{"compound": "two-atom system of uncharged P and Ga in free space", "system": "lowest electronic state found, relative to the separate atoms", "method": "scalar-relativistic ωB97M-V", "remark": "not checked against measurements", "interaction energy (0.5 Å apart) [eV]": 913.1, "interaction energy (0.6 Å apart) [eV]": 517.8, "interaction energy (0.7 Å apart) [eV]": 290.5, "interaction energy (0.8 Å apart) [eV]": 169.6, "interaction energy (0.9 Å apart) [eV]": 104.0, "interaction energy (1 Å apart) [eV]": 66.22}
{"compound": "diffusion of the Cu vacancy along the metastable form of the coincidence interface of Al-terminated θ-CuAl2(001) with N-terminated WC-type TaN(0001)", "system": "matched at 3:15 surface cells, rotated by 15°, TaN strained by 0.1% and -3.7%", "method": "r²SCAN", "remark": "this method missed its lab check; an idealized interface; the clean interface may be only metastable; a lower structure may exist", "segregation energy from the same defect in bulk CuAl2 (negative if bound) [eV]": -0.99}
{"compound": "Si–N bond-breaking reaction between HF and Si(NH₂)F₂-NHSiH₃ (silicon nitride in the cluster approximation) under aqueous conditions", "system": "3 further explicit waters, etchant at 1 mol/L, associative path", "method": "ωB97M-V/SMD//B3LYP-D4", "remark": "this method missed its lab check; ωB97M-V's Si-N barriers are far below those from measured etch rates", "Gibbs energy barrier at 25 °C (largest rise from the reactants or any minimum reached first) [kJ/mol]": 38.6, "log10 of the Eyring rate per bond in s⁻¹ (25 °C, 1 mol/L of etchant)": 6.0, "log10 of the second-order Eyring rate constant per bond in L mol⁻¹ s⁻¹ (25 °C, dilute limit)": 6.0}
{"compound": "clean tungsten (110) surface", "system": "reaction AlMe3 → AlMe2* + Me* (AlMe3 = trimethylaluminium), 1.13 nm² cell, gas at 10 Pa", "method": "transition-state theory on rev-vdW-DF2//r2SCAN+rVV10", "remark": "this method missed its lab check on sticking probabilities; an upper limit; no saddle was found", "log10 of the reaction probability per collision (250 °C)": 0.0}